Computed values

Calculations on a complex of a Be dopant on a Ga site and a P dopant on a N site (BeGa–PN) in hexagonal gallium nitride (charge 0, spin 1/2, about Cs symmetry, nucleus: Ga with 4 N at 1.94 to 1.95 Å, 4.77 Å from the atom with the most spin, mean of 2 alike) with PBEsol on HSE06 geometries yield a quadrupole coupling eQVzz/h of ⁶⁹Ga of 2.93 MHz and a net spin on the atom (in its Voronoi cell) of 0.009 electrons. Calculations on Li on Ga's site next to N on O's site in beta-Ga2O3 (C2/m) (charge +1, spin 1, on the Ga site with 4 O at a mean 1.84 Å and the O site with 3 Ga at a mean 1.91 Å, about C1 symmetry, nucleus: Ga with 4 O at 1.83 to 1.85 Å, 3.99 Å from the atom with the most spin) with PBEsol on HSE06 geometries yield a quadrupole coupling eQVzz/h of ⁶⁹Ga of 16.6 MHz and a net spin on the atom (in its Voronoi cell) of 0.003 electrons.